Calculated properties

ωB97M-V//r²SCAN+rVV10 gives the reaction La(CF3COO)2* + F* + CF3COOH(g) → La(CF3COO)3* + HF(g) at a top La atom (originally bonded to 9 F) on (0001) facet of LaF₃ (1.33 nm² cell) (remark: not checked against measurements) a reaction energy for uptake of the ligand of -0.37 eV.

DFT-r2SCAN predicts that an extra Co atom in organosilicate glass (SiCOH) with one methyl group to three Si (charge 0, mean over cells) (remark: the glass is a bond-switching model) has a Q_Bader(Co) at the initial minimum of the migration path of 0.84 e, a net spin moment at the start of migration of 3 μ_B, a first-neighbor distance of Co at the starting point of the migration path of 1.74 Å and a network deformation energy of the glass in the initial configuration of the diffusion hop of 5.51 eV.

DFT-PBEsol predicts that the band of the O-H stretch of hydrogen-bonded OH bonded to two Hf (3 modes per cell) at the reacting site before the step O-H* + TaCl5 → O-TaCl4* + HCl on hydroxylated m-HfO₂(1̄11) surface (OH coverage: 2.3 nm⁻² terminal, 2.3 nm⁻² bridging) (1.3 nm² cell) (remark: not checked against measurements; rough, from few k-points) has a per-cell infrared absorption intensity summed over x and y in the surface plane of 7500 km/mol.

DFT-HSE06 gives a S interstitial defect (Sᵢ) in calcium fluoride (Fm3̄m) (in the lowest form on its migration path) (remark: a rival form or path lies close; not checked against measurements) a min eig(Pij), elastic dipole tensor, q = +2, EF − E_VBM = 0 (positive for expansion) of 15.0 eV, a P2 (principal elastic dipole components ordered P1 ≤ P2 ≤ P3, positive = expansive), q = +2, EF = E_VBM of 15.0 eV and a highest principal component of the elastic dipole tensor, P_max (charge state +2, Fermi level at the valence band maximum, positive for expansion of the host) of 16.7 eV.

r²SCAN ΔSCF on r²SCAN+rVV10 geometries gives a C atom (in C2H6Al; bonded to 3 H and Al; one of 2 alike) of the adsorbed product of the step O-H* + AlMe3 → O-AlMe2* + CH4 on hydroxylated wurtzite ZnO(10-10), with 3.0 terminal OH, 3.0 bridging OH and 3.0 H2O per nm² (coverage 0.75 per nm²) (remark: its lab check passed, but had no case like this; the product may have lower forms) a C 1s core-level binding energy (CLBE, from the surface's pre-adsorption vacuum level, aligned to one measured peak) of 287.85 eV.

DFT-r2SCAN gives an O atom (bonded to 3 In; 3.48 Å from the defect) at an O vacancy (charge +2; the missing O was bonded to 3 In; nearest metals In at 2.0 Å, In at 2.1 Å, In at 2.2 Å, In at 3.4 Å and In at 3.6 Å) in amorphous In2O3 (remark: not checked against measurements; a learned potential made the glass; without the cell's charged background, about 0.2 eV higher per unit of positive charge; with the core hole its sign may differ) an initial-state ΔBE(O 1s) vs. the O mean in the defect-free film of -0.40 eV and an initial-state contribution to the O 1s binding energy shift, referenced to the same atom with no defect present of -0.14 eV.

RPBE//rev-vdW-DF2 predicts that *CH₃N(CH₃)CH₂CH(O)N(CH₃)CH₃ → *CH₃N(CH₃)CH₂CHN(CH₃)CH₃ + *O over Co(0001) has a forward barrier Ea,fwd, referenced to the adsorbed reactant of 0.51 eV.

TASK on r²SCAN+rVV10 geometries gives a shorted Hf₀.₅Zr₀.₅O₂-based FeCAP (Pca21 phase, (111) orientation) with Ir(111) electrodes (6 cation planes thick, ordered alloy, fcc Ir strained to fit the film, abrupt single-domain model, polarization counted from cubic fluorite, with 1 O removed for each outermost cation at its top interface, at the top electrode) (remark: the same calculation in r2SCAN+rVV10 missed its lab check; includes any change in the interface's bonding) a ΔΦB for electrons (P away from electrode − P toward electrode) of 0.36 eV.

RPBE on r²SCAN geometries gives an Zr atom dissolved interstitially in amorphous W₃₉Si₂₃N₃₈ (relaxed from the largest voids, mean over sites) (remark: not checked against measurements; a learned potential made the glass; the glass settled further at some sites) an E_sol (ref. bulk Zr) of -1.70 eV.

RPBE//rev-vdW-DF2 predicts that Mo(C₆H₆)₂ adsorbed on Si-terminated tetragonal MoSi₂(112) precovered with 3.6 N(CH₃)₂ per nm² (1.65 nm² cell) (remark: the same calculation in rev-vdW-DF2 missed its lab check on clean surfaces) has an adsorption energy E_ads (negative = bound) of 0.69 eV and a weakening of adsorption relative to the clean surface (positive if weaker) of 0.52 eV.

r²SCAN+rVV10 predicts that a neutral Si atom on Ga's site in clean GaAs(110), strained by +3.0% in its plane (1.44 nm² cell) (remark: includes a rearrangement of the surface) has a Bader charge of the Si atom in the third atomic layer of 0.99 e.

rev-vdW-DF2 gives the breakdown of surface-bound CH₃NCCH to adsorbed CH₃N and CHC fragments on (010)-oriented ScSi (Sc/Si surface termination, unit cell edges c < a < b) (remark: this method missed its lab check) a forward barrier Ea,fwd, referenced to the adsorbed reactant of 1.40 eV.